{"formula": "GeSnSeTe", "sg": "P63mc", "xc": "r2SCAN+rVV10", "electron effective mass [m_0]": 0.31}
{"formula": "YNi4Ga2Al", "sg": "R-3m", "xc": "HISS", "volume [Å^3/atom]": 14}
{"formula": "PdZn4", "sg": "Immm", "xc": "r²SCAN", "density ρ [g/cm3]": 8.677, "average nearest-neighbor distance [Å]": 2.652, "a-axis lattice constant [Å]": 2.811, "b lattice parameter [Å]": 3.740, "cell length c [Å]": 13.40, "mean distance between the zinc site and the 12 closest atoms [Å]": 2.715}
{"formula": "Mg2 Pb1 Se2 Sn1 Te2", "sg": "No. 156", "case": "biaxial ε∥ = -3%, (0001) plane", "xc": "LDA", "mh* (harmonic average over directions) [m_0]": 0.483}
{"formula": "Ca1 Cu2 S4 Zr1", "sg": "No. 23", "case": "at a pressure of 3 GPa", "xc": "HSE", "calculated direct band gap [eV]": 1.339, "median energy of optical transitions [eV]": 4.934}
{"formula": "ordered Al0.5Ga0.5N", "sg": "No. 156", "xc": "GGA-PBEsol", "calculated energy gap [eV]": 2.8}
{"formula": "Ba3Sc4O9", "sg": "R-3", "case": "-3% biaxial strain in the (0001) plane", "xc": "GGA-PBEsol", "lattice strain perpendicular to the (0001) planes [%]": 1.516}
{"formula": "ordered Ba1.5Ca0.5RhO4", "sg": "No. 164", "xc": "PBEsol+DMFT", "largest paramagnetic-state d-shell local moment at long times [μB]": 0.651, "max. d-shell μ_inst [μB]": 1.377}